DFT results

r2SCAN meta-GGA run on Zr₃O(101̄2) slab (space group P6₂22) finished: work function φ = 3.21 eV
r2SCAN+rVV10 run on ScNiAg₃Bi₃ (space group Pmmn) finished: mean atomic volume = 21.9 Å³/atom
r2SCAN meta-GGA run on TiRu2 (space group I4/mmm) finished: net spin moment = 0.00 μB/atom
r2SCAN meta-GGA run on Fe₁₁Co₂Rh₃ (space group Pm3̄m) finished: shear modulus = 96 GPa, Young's modulus of elasticity = 249 GPa